A neutral cobalt vacancy (V<sub>Co</sub>) in tetragonal NbCoAl<sub>5</sub> in No. 123 (28-site supercell, all Δμ = 0 relative to the elemental phases) was studied in rVV10, where its E<sub>form</sub> equals 2.0 eV. Within SCAN+rVV10, a neutral As vacancy in BaCa2As2O8 in R-3 (26-atom cell, from the pure elements) (remark: doubtful: it includes the strain energy of another functional's geometry) is found to have an E<sub>form</sub> of 9.2 eV. A neutral magnesium interstitial (Mg<sub>i</sub>) in tetragonal Mg<sub>2</sub>Sc<sub>2</sub>Cu in No. 139 (25-site supercell, all Δμ = 0 relative to the elemental phases) was studied in HSE06 (remark: doubtful: it includes the strain energy of another functional's geometry), where its E<sub>form</sub> equals 2.3 eV. Within r²SCAN, a neutral lanthanum vacancy (V<sub>La</sub>) in tetragonal La<sub>4</sub>Pt in No. 87 (Pt-rich environment, 25 atoms per supercell) is found to have an E<sub>form</sub> of 0.3 eV. Within r²SCAN+D3(BJ)-ATM, a neutral V-on-Ta antisite (site 2 of 2) in Ta2NbV3N6 in P-6 (36-atom cell, from the pure elements) is found to have an E<sub>form</sub> of 0.7 eV. A neutral tellurium vacancy (V<sub>Te</sub>) (site 3 of 4) in rhombohedral CdZn<sub>5</sub>Te<sub>6</sub> in No. 146 (24-site supercell, all Δμ = 0 relative to the elemental phases) was studied in r²SCAN-L (remark: doubtful: it includes the strain energy of another functional's geometry), where its E<sub>form</sub> equals 3.1 eV. Within r²SCAN, a neutral V vacancy (next to 8 V) in V7Ru in Im-3m (32-atom cell, Ru-rich) is found to have an E<sub>form</sub> of 2.4 eV. Neutral lanthanum on the titanium site (La<sub>Ti</sub>) in tetragonal SrLaTi<sub>2</sub>O<sub>6</sub> in No. 121 (40-site supercell, all Δμ = 0 relative to the elemental phases) was studied in HSE06 (remark: doubtful: it includes the strain energy of another functional's geometry), where its E<sub>form</sub> equals 2.3 eV. Within r²SCAN, a neutral aluminum vacancy (V<sub>Al</sub>) (site 3 of 3) in trigonal Nb<sub>2</sub>MoAl<sub>3</sub>N<sub>6</sub> in No. 156 (48-site supercell, all Δμ = 0 relative to the elemental phases) is found to have an E<sub>form</sub> of 6.1 eV. A neutral silicon vacancy (V<sub>Si</sub>) (next to 2 Ge and 2 Si) in monoclinic SiGe in No. 11 (Ge-rich environment, 48 atoms per supercell) was studied in GGA-PBEsol, where its E<sub>form</sub> equals 2.3 eV. Within GGA-PBEsol, a neutral nitrogen vacancy (V<sub>N</sub>) in tetragonal Ti<sub>4</sub>TaN<sub>4</sub> in No. 87 (36-site supercell, all Δμ = 0 relative to the elemental phases) is found to have an E<sub>form</sub> of 3.5 eV. A neutral lanthanum vacancy (V<sub>La</sub>) in hexagonal Mg<sub>4</sub>LaCu in No. 189 (54-site supercell, all Δμ = 0 relative to the elemental phases) was studied in LDA (remark: doubtful: it includes the strain energy of another functional's geometry), where its E<sub>form</sub> equals 2.8 eV. Neutral interstitial fluorine (F<sub>i</sub>) in tetragonal Cs<sub>3</sub>NbO<sub>8</sub> in No. 121 (24-site supercell, all Δμ = 0 relative to the elemental phases) was studied in r²SCAN, where its E<sub>form</sub> equals -2.1 eV. Within r²SCAN, neutral sulfur on the silver site (S<sub>Ag</sub>) in lenaite (silver iron sulfide) (40-site supercell, all Δμ = 0 relative to the elemental phases) is found to have an E<sub>form</sub> of 1.7 eV. A neutral As vacancy in As in P-3m1 (36-atom cell, from the pure elements) was studied in rVV10, where its E<sub>form</sub> equals 1.6 eV. Within LDA, a neutral C vacancy (site 1 of 2) in ZrTi5C6 in C2/m (36-atom cell, from the pure elements) (remark: doubtful: it includes the strain energy of another functional's geometry) is found to have an E<sub>form</sub> of 0.8 eV. Within optPBE-vdW, neutral zinc on the copper site (Zn<sub>Cu</sub>) (13-fold site) in hexagonal Cu<sub>7</sub>Zn<sub>2</sub> in No. 189 (Zn-rich environment, 27 atoms per supercell) (remark: doubtful: it includes the strain energy of another functional's geometry) is found to have an E<sub>form</sub> of 0.1 eV. Within GGA-PBEsol, a neutral Al vacancy in AlBNP in Pmc21 (64-atom cell, from the pure elements) (remark: doubtful: the cell isn't fully relaxed) is found to have an E<sub>form</sub> of 4.0 eV. A neutral nitrogen vacancy (V<sub>N</sub>) (site 2 of 2) in rhombohedral Zr<sub>3</sub>Mo<sub>3</sub>N<sub>4</sub> in No. 155 (40-site supercell, all Δμ = 0 relative to the elemental phases) was studied in optB88-vdW (remark: doubtful: it includes the strain energy of another functional's geometry), where its E<sub>form</sub> equals 2.8 eV. A neutral Al-on-Y antisite in YNi4Al in Cmmm (36-atom cell, from the pure elements) was studied in GGA-PBEsol, where its E<sub>form</sub> equals 1.7 eV. A neutral cobalt vacancy (V<sub>Co</sub>) in tetragonal ZrCo<sub>2</sub>Zn in No. 123 (32-site supercell, all Δμ = 0 relative to the elemental phases) was studied in MACE-MPA-0 (machine-learned potential), where its E<sub>form</sub> equals 0.8 eV. The neutral point defect Cu_Tl in CuTl2PbN6O12 in Fmmm, orthorhombic (44-atom host supercell, chemical potentials taken from the elemental phases) was studied in LDA (remark: doubtful: it includes the strain energy of another functional's geometry), where its E<sub>form</sub> equals 1.8 eV. Within r²SCAN+D4+SOC, neutral strontium on the barium site (Sr<sub>Ba</sub>) in tetragonal BaSrZn<sub>2</sub> in No. 123 (32-site supercell, all Δμ = 0 relative to the elemental phases) is found to have an E<sub>form</sub> of 0.0 eV. Within PET-OMat-S (machine-learned potential), a neutral platinum vacancy (V<sub>Pt</sub>) (site 3 of 4) in tetragonal Nb<sub>2</sub>CrPt<sub>9</sub> in No. 123 (24-site supercell, all Δμ = 0 relative to the elemental phases) is found to have an E<sub>form</sub> of 2.1 eV.